{"compound": "chalcopyrite silver gallium telluride", "system": "(110) facet, 4.4 Å film", "method": "PBEsol", "mean distance to the nearest neighbour [Å]": 2.579, "distance between the film's outermost nuclei [Å]": 3.312, "shortest distance between two atoms [Å]": 2.535}
{"compound": "yttrium hexaboride", "space_group": "Pm-3m, no. 221", "method": "SCAN", "density of states within about 0.4 eV of the Fermi level [states/eV per atom]": 0.117}
{"compound": "ZrTiSi2", "space_group": "Pmc21", "system": "(010) surface, 5.1 Å film", "method": "LDA", "remark": "doubtful: it includes the strain energy of another functional's geometry", "surface energy [J/m2]": 2.6}
{"compound": "Hf2SnS3Se3", "space_group": "Cm", "system": "sheet, 2 layers", "method": "LAK", "mean electron effective mass [m_e]": 0.38}
{"compound": "CuTe2Cl", "space_group": "P21/c, no. 14", "system": "atomically thin sheet, 1 layer", "method": "LDA", "ionization energy [eV]": 5.3}
{"compound": "AlBN2", "space_group": "Cm, no. 8", "system": "(010) facet, 4.0 Å film", "method": "r2SCAN", "calculated smallest direct gap [eV]": 1.483}
{"compound": "Ni4AuCuSn2", "space_group": "R-3m, no. 166", "method": "r2SCAN", "formation energy [eV/atom]": -0.1}
{"compound": "Ga3AlP4", "space_group": "P-4m2", "system": "Sb substituting for P (next to 4 Ga), 1 in 16", "method": "PBE", "substitution energy [eV]": 1.0}
{"compound": "vanadium pentoxide", "space_group": "Pnma, no. 62", "system": "N_O (site 2 of 4), 1 in 20", "method": "PBE+U", "net spin moment of the cell [μB]": 1, "largest spin moment on one atom [μB]": 0.322}
{"compound": "ordered Hf0.5Ti0.5O2", "space_group": "I-4m2, no. 119", "system": "(100) facet, 5.8 Å film", "method": "GLLB-SC", "calculated smallest direct gap [eV]": 4.974}
{"compound": "In2GaP2As", "space_group": "Imm2, no. 44", "system": "(010) facet, 6.1 Å film", "method": "LDA", "electron affinity [eV]": 4.7}
{"compound": "CoPdNi", "space_group": "P3m1", "system": "(11-20) surface, 5.2 Å film", "method": "EAM (force field)", "surface energy [J/m2]": 1.9}
{"compound": "HfZrO4", "space_group": "C2/m", "system": "sheet, 2 layers", "method": "PBE+D3(BJ)", "electron affinity [eV]": 3.4}
{"compound": "RhCo", "space_group": "P-6m2, no. 187", "system": "(11-20) facet, 5.2 Å film", "method": "LDA", "work function [eV]": 4.6}
{"compound": "iron", "space_group": "Fm-3m, no. 225", "system": "(001) facet, 6.8 Å film", "method": "MACE-MPA-0 (machine-learned potential)", "surface energy [J/m2]": 2.3, "measured": "Fe (Im-3m): mean surface energy = 2.1 J/m² (generally measured just below the melting point)"}
{"compound": "cubic titanium trialuminide", "method": "PBE", "remark": "doubtful: the cell and its end members may not have kept one structure", "energy of mixing from Al and Ti in the Fm-3m structure [meV/atom]": -387.2}
{"compound": "CeNiAs", "space_group": "P63/mmc, no. 194", "method": "PBEsol", "lowest optical phonon at the zone centre (negative if imaginary) [cm⁻¹]": 34.35}
{"compound": "TiW", "space_group": "P21/m, no. 11", "system": "(001) facet, 10.3 Å film", "method": "PBEsol", "density of states within about 0.2 eV of the Fermi level [states/eV per atom]": 1.403}
{"compound": "tantalum pentoxide", "space_group": "Cmmm, no. 65", "system": "(010) facet, 19.7 Å film", "method": "PBEsol", "remark": "doubtful: it includes the strain energy of another functional's geometry", "surface energy [J/m2]": 0.8}
{"compound": "face-centered cubic palladium", "method": "PBE", "lattice constant a [Å]": 3.946, "density [g/cm³]": 11.50, "mean distance to the nearest neighbour [Å]": 2.790, "shortest distance between two atoms [Å]": 2.790, "measured": "a = 3.89 Å (fcc, 298 K), density = 12.02 g/cm³ (wrought metal)"}
{"compound": "Ta2PdS6", "space_group": "C2/m, no. 12", "system": "atomically thin sheet, 2 layers", "method": "rev-vdW-DF2", "mean distance to the nearest neighbour [Å]": 2.411, "height between the outermost atoms [Å]": 9.520, "mean spacing of the layers [Å]": 5.863}
{"compound": "Mo6C5", "space_group": "C2/m, no. 12", "system": "(110) facet, 8.9 Å film", "method": "PBE", "surface energy [J/m2]": 1.8}
{"compound": "Cd2Zn3S3Te2", "space_group": "R3m, no. 160", "method": "SevenNet-l3i5 (machine-learned potential)", "lowest optical phonon at the zone centre (negative if imaginary) [cm⁻¹]": 25.36}
{"compound": "HfTiSi2", "space_group": "Pmc21", "system": "neutral Ti vacancy, 32-atom cell, from the pure elements", "method": "rSCAN", "remark": "doubtful: it includes the strain energy of another functional's geometry", "formation energy [eV]": 3.5}